With r²SCAN, we obtain for Ti4VHTe4 (I4/m) a magnetization M of 0.0 Bohr magnetons per atom.